{"formula": "YNbGe", "sg": "P4/nmm", "xc": "vdW-DF3-opt2", "remark": "doubtful: the average over energy may be far from the value at the Fermi level itself, and can even change the other way", "D(E) averaged from about 0.2 eV below to about 0.2 eV above EF [states/eV per atom]": 1.070}
{"formula": "Ta4AlGe", "sg": "I422", "xc": "r2SCAN+SOC", "D(E) averaged from about 0.2 eV below to about 0.2 eV above EF [states/eV per atom]": 0.566}
{"formula": "HfTiSe4", "sg": "P2/m", "case": "+2% biaxial strain in the (100) plane", "xc": "DFT (LDA)", "D(E) averaged from about 0.2 eV below to about 0.2 eV above EF [states/eV per atom]": 0.261, "total energy per atom referenced to zero strain [meV per atom]": 6.956, "mean in-plane stress (negative in compression) [GPa]": 2.634}
{"formula": "VMo2SiC4", "sg": "P3m1", "xc": "LDA+SOC", "D(E) averaged from about 0.2 eV below to about 0.2 eV above EF [states/eV per atom]": 0.428}
{"formula": "ScGa3N3As", "sg": "P3m1", "xc": "hybrid DFT (HSE06)", "D(E) averaged from about 0.2 eV below to about 0.2 eV above EF [states/eV per atom]": 0.049}
{"formula": "HfTiNbN3", "sg": "I4mm", "xc": "sX-LDA", "D(E) averaged from about 0.2 eV below to about 0.2 eV above EF [states/eV per atom]": 0.270}
{"formula": "ZrTa2C", "sg": "P6_3/mmc", "case": "on the lattice of ZrW2C", "xc": "DFT-PBEsol", "D(E) averaged from about 0.2 eV below to about 0.2 eV above EF [states/eV per atom]": 0.860}
{"formula": "Ta6MoRh", "sg": "Cmmm", "case": "on the lattice of V6MoRh", "xc": "LDA (VWN)", "D(E) averaged from about 0.2 eV below to about 0.2 eV above EF [states/eV per atom]": 0.445}